BiFeSc4(001) slab [C2/c], 10.3 Å film by r2SCAN+SOC => surface energy 1.35 J/m²
Sc3Hf2ZrN6 [C2/m], (010) surface, 14.3 Å film by optB88-vdW => density of states within about 0.2 eV of the Fermi level 0.374 states/eV per atom
SrSc2In3 [P4/mmm], neutral Sc-on-In antisite (13-fold site), 24-atom cell by OFR2 => density of states within about 0.4 eV of the Fermi level 0.872 states/eV per atom
CuAsF5 [C2/c], sheet, 2 layers by r2SCAN+D3(BJ) (remark: not the ground state) => hole mass (harmonic mean over directions) 1.441 m_e, largest spin moment on one atom 0.785 μB
Ta2CoAl3 [R-3m] by N12 => density of states within about 0.4 eV of the Fermi level 0.738 states/eV per atom
TiWZr2Te8 [C2/m], two-dimensional (2D) nanosheet, 1 layer by rVV10 => mean distance to the nearest neighbour 2.832 Å, height between the outermost atoms 3.722 Å, lattice constant a 6.622 Å, lattice constant b 7.701 Å
delta′-Ti2N, silicon on the titanium site, 1 in 20 by r2SCAN meta-GGA => density of states within about 0.4 eV of the Fermi level 0.470 states/eV per atom
SrMgAg2Zn2 [P-3m1], (11-20) surface, 6.8 Å film by HSE06 hybrid DFT => calculated band gap 0.00 eV
PtTi3 [Pm-3n], bismuth on the titanium site, 1 in 24 by GGA-PBEsol => substitution energy 1.10 eV
ordered Ga0.75Al0.25Se [P6_3mc], neutral vacant gallium site (site 2 of 3), 48-atom cell by r2SCAN+D3(BJ) => mean outward shift of the defect site's first shell of neighbours -0.600 Å, largest shift of a host atom 1.207 Å
ordered W0.5Mo0.5SSe [Pmn2_1], tantalum on the tungsten site, 1 in 4 by r2SCAN+rVV10 => substitution energy -0.82 eV
FeScSi(100) slab [I4/mmm], 7.7 Å film by r2SCAN meta-GGA => density of states within about 0.2 eV of the Fermi level 0.574 states/eV per atom, spin polarisation near the Fermi level 0.30 %, largest spin moment on one atom 2.722 μB
rhombohedral KNbO3 [R3m], Y substituting for Nb, 1 in 7 by r2SCAN meta-GGA => lattice constant a 5.761 Å, lattice constant c 7.077 Å, mean distance from the doped site to its 6 nearest neighbours 2.217 Å, change in volume per atom 4.225 %
Ni5Pd2Co [C2/m] by HSE06 hybrid DFT => largest spin moment on one atom 2.093 μB
Mo7Nb9 [Pm-3m], chromium on the molybdenum site (site 2 of 3), 1 in 14 by r2SCAN meta-GGA => lattice constant a 6.441 Å, mean distance from the doped site to its 8 nearest neighbours 2.758 Å, change in volume per atom -0.660 %
Ti5Mn4Fe [P4/mmm] by PET-OMat-S (machine-learned potential) => lowest optical phonon at the zone centre (negative if imaginary) 59.15 cm⁻¹
MnCr2V [I4/mmm] by HSEsol => density of states within about 0.4 eV of the Fermi level 0.331 states/eV per atom
KSO4 [P-1], neutral oxygen self-interstitial, 24-atom cell, from the pure elements by LAK (remark: doubtful: it includes the strain energy of another functional's geometry) => defect formation energy 0.86 eV
SnMnTl2Cl6(11-20) slab [R-3], 7.4 Å film by HSE12 (remark: not the ground state) => electron affinity 3.05 eV
beta-Nb2C [P-31m], Sn substituting for Nb, 1 in 18 by r2SCAN+SOC (remark: doubtful: it includes the strain energy of another functional's geometry) => substitution energy 3.24 eV
Mg2SiO4 [P-3m1], hydrogen on the oxygen site (site 1 of 2), 1 in 24 by GGA-PBEsol => substitution energy 7.21 eV
Pd9Ag2Sn [P4/mmm], neutral Pd vacancy (site 3 of 4), 24-atom cell, from the pure elements by GGA-PBEsol => defect formation energy 1.41 eV
InSc4YN6 [P3m1], neutral vacant scandium site (site 1 of 4), 36-atom cell by r2SCAN meta-GGA => mean outward shift of the defect site's first shell of neighbours 0.167 Å, largest shift of a host atom 0.181 Å
YPtP [P-6m2], (11-20) surface, 6.1 Å film by r2SCAN meta-GGA => work function 4.04 eV